r2SCAN+D3(BJ) run on Cd5HgSe6 (No. 146), point defect Bi_{Se} (site 3 of 4), 1 in every 12 substituted finished: substitution energy = 2.80 eV
SOGGA run on scheelite-type calcium molybdenum oxide, point defect Na_{Ca}, 1 in every 8 substituted (remark: doubtful: it includes the strain energy of another functional's geometry) finished: substitution energy = 5.38 eV